Calculated properties

an isolated pair of neutral As and Hf atoms, lowest electronic state found, classical scattering by the repulsive part of the potential, by centre-of-mass energy; scalar-relativistic r2SCAN (remark: not checked against measurements); diffusion cross section at 100 eV: 4.65 Å²; diffusion cross section at 300 eV: 2.97 Å²; diffusion cross section at 1000 eV: 1.68 Å²; diffusion cross section at 3000 eV: 0.942 Å²
single gas-phase pair of neutral Si and Bi atoms, lowest electronic state found, classical scattering by the repulsive part of the potential, by centre-of-mass energy; scalar-relativistic PBE0 (remark: not checked against measurements); diffusion cross section at 100 eV: 4.36 Å²; diffusion cross section at 300 eV: 2.66 Å²; diffusion cross section at 1000 eV: 1.42 Å²; diffusion cross section at 3000 eV: 0.706 Å²
single gas-phase pair of neutral Li and Br atoms, lowest electronic state found, classical scattering by the repulsive part of the potential, by centre-of-mass energy; scalar-relativistic PBE0 (remark: not checked against measurements); diffusion cross section at 100 eV: 1.88 Å²; diffusion cross section at 300 eV: 0.939 Å²; diffusion cross section at 1000 eV: 0.376 Å²; diffusion cross section at 3000 eV: 0.138 Å²
single gas-phase pair of neutral O and Kr atoms, lowest electronic state found, classical scattering by the repulsive part of the potential, by centre-of-mass energy; scalar-relativistic LDA (remark: not checked against measurements); diffusion cross section at 100 eV: 2.57 Å²; diffusion cross section at 300 eV: 1.56 Å²; diffusion cross section at 1000 eV: 0.738 Å²; diffusion cross section at 3000 eV: 0.328 Å²
single gas-phase pair of neutral P and Y atoms, lowest electronic state found, classical scattering by the repulsive part of the potential, by centre-of-mass energy; scalar-relativistic MP2 (remark: not checked against measurements; less sure, as one determinant describes the pair poorly); diffusion cross section at 100 eV: 3.98 Å²; diffusion cross section at 300 eV: 2.35 Å²; diffusion cross section at 1000 eV: 1.11 Å²; diffusion cross section at 3000 eV: 0.528 Å²
single gas-phase pair of neutral Zn and Xe atoms, lowest electronic state found, classical scattering by the repulsive part of the potential, by centre-of-mass energy; scalar-relativistic CCSD(T) (remark: not checked against measurements); diffusion cross section at 100 eV: 4.67 Å²; diffusion cross section at 300 eV: 2.92 Å²; diffusion cross section at 1000 eV: 1.64 Å²; diffusion cross section at 3000 eV: 0.857 Å²
single gas-phase pair of neutral Lu and Ir atoms, lowest electronic state found, classical scattering by the repulsive part of the potential, by centre-of-mass energy; scalar-relativistic LDA (remark: not checked against measurements); diffusion cross section at 100 eV: 4.93 Å²; diffusion cross section at 300 eV: 3.43 Å²; diffusion cross section at 1000 eV: 2.11 Å²; diffusion cross section at 3000 eV: 1.26 Å²
single gas-phase pair of neutral Ta and Os atoms, lowest electronic state found, classical scattering by the repulsive part of the potential, by centre-of-mass energy; scalar-relativistic ωB97M-V (remark: not checked against measurements); diffusion cross section at 100 eV: 4.97 Å²; diffusion cross section at 300 eV: 3.46 Å²; diffusion cross section at 1000 eV: 2.13 Å²; diffusion cross section at 3000 eV: 1.27 Å²
single gas-phase pair of neutral F and Te atoms, lowest electronic state found, classical scattering by the repulsive part of the potential, by centre-of-mass energy; scalar-relativistic Hartree-Fock (remark: not checked against measurements); diffusion cross section at 100 eV: 3.29 Å²; diffusion cross section at 300 eV: 2.00 Å²; diffusion cross section at 1000 eV: 0.973 Å²; diffusion cross section at 3000 eV: 0.451 Å²
single gas-phase pair of neutral Al and Sn atoms, lowest electronic state found, classical scattering by the repulsive part of the potential, by centre-of-mass energy; scalar-relativistic PBE0 (remark: not checked against measurements; the basis may hold a barely bound electron too tightly); diffusion cross section at 3000 eV: 0.557 Å²
an isolated pair of neutral Mn and Tc atoms, lowest electronic state found, classical scattering by the repulsive part of the potential, by centre-of-mass energy; scalar-relativistic r2SCAN (remark: not checked against measurements); diffusion cross section at 100 eV: 3.54 Å²; diffusion cross section at 300 eV: 2.32 Å²; diffusion cross section at 1000 eV: 1.35 Å²; diffusion cross section at 3000 eV: 0.712 Å²
single gas-phase pair of neutral Ga and Zr atoms, lowest electronic state found, classical scattering by the repulsive part of the potential, by centre-of-mass energy; scalar-relativistic ωB97M-V (remark: not checked against measurements); diffusion cross section at 100 eV: 4.28 Å²; diffusion cross section at 300 eV: 2.61 Å²; diffusion cross section at 1000 eV: 1.42 Å²; diffusion cross section at 3000 eV: 0.761 Å²
single gas-phase pair of neutral P and Cu atoms, lowest electronic state found, classical scattering by the repulsive part of the potential, by centre-of-mass energy; scalar-relativistic LDA (remark: not checked against measurements); diffusion cross section at 100 eV: 2.86 Å²; diffusion cross section at 300 eV: 1.75 Å²; diffusion cross section at 1000 eV: 0.906 Å²; diffusion cross section at 3000 eV: 0.424 Å²
single gas-phase pair of neutral Be and Kr atoms, lowest electronic state found, classical scattering by the repulsive part of the potential, by centre-of-mass energy; scalar-relativistic CCSD(T) (remark: not checked against measurements); diffusion cross section at 100 eV: 2.37 Å²; diffusion cross section at 300 eV: 1.17 Å²; diffusion cross section at 1000 eV: 0.495 Å²; diffusion cross section at 3000 eV: 0.187 Å²
single gas-phase pair of neutral H and Zn atoms, lowest electronic state found, classical scattering by the repulsive part of the potential, by centre-of-mass energy; scalar-relativistic Hartree-Fock (remark: not checked against measurements); diffusion cross section at 100 eV: 0.761 Å²; diffusion cross section at 300 eV: 0.348 Å²; diffusion cross section at 1000 eV: 0.127 Å²; diffusion cross section at 3000 eV: 0.0391 Å²
single gas-phase pair of neutral Se and Au atoms, lowest electronic state found, classical scattering by the repulsive part of the potential, by centre-of-mass energy; scalar-relativistic MP2 (remark: not checked against measurements); diffusion cross section at 100 eV: 4.84 Å²; diffusion cross section at 300 eV: 3.21 Å²; diffusion cross section at 1000 eV: 1.84 Å²; diffusion cross section at 3000 eV: 1.01 Å²
single gas-phase pair of neutral N and As atoms, lowest electronic state found, classical scattering by the repulsive part of the potential, by centre-of-mass energy; scalar-relativistic Hartree-Fock (remark: not checked against measurements); diffusion cross section at 100 eV: 2.46 Å²; diffusion cross section at 300 eV: 1.37 Å²; diffusion cross section at 1000 eV: 0.630 Å²; diffusion cross section at 3000 eV: 0.276 Å²
single gas-phase pair of neutral Ni and Cs atoms, lowest electronic state found, classical scattering by the repulsive part of the potential, by centre-of-mass energy; scalar-relativistic ωB97M-V (remark: not checked against measurements); diffusion cross section at 100 eV: 4.27 Å²; diffusion cross section at 300 eV: 2.77 Å²; diffusion cross section at 1000 eV: 1.57 Å²; diffusion cross section at 3000 eV: 0.828 Å²
single gas-phase pair of neutral Al and P atoms, lowest electronic state found, classical scattering by the repulsive part of the potential, by centre-of-mass energy; scalar-relativistic ωB97M-V (remark: not checked against measurements); diffusion cross section at 100 eV: 2.72 Å²; diffusion cross section at 300 eV: 1.45 Å²; diffusion cross section at 1000 eV: 0.674 Å²; diffusion cross section at 3000 eV: 0.267 Å²
single gas-phase pair of neutral Mg and Tc atoms, lowest electronic state found, classical scattering by the repulsive part of the potential, by centre-of-mass energy; scalar-relativistic ωB97M-V (remark: not checked against measurements); diffusion cross section at 100 eV: 3.60 Å²; diffusion cross section at 300 eV: 2.09 Å²; diffusion cross section at 1000 eV: 1.01 Å²; diffusion cross section at 3000 eV: 0.481 Å²
single gas-phase pair of neutral H and Au atoms, lowest electronic state found, classical scattering by the repulsive part of the potential, by centre-of-mass energy; scalar-relativistic ωB97M-V (remark: not checked against measurements); diffusion cross section at 100 eV: 1.17 Å²; diffusion cross section at 300 eV: 0.597 Å²; diffusion cross section at 1000 eV: 0.235 Å²; diffusion cross section at 3000 eV: 0.0868 Å²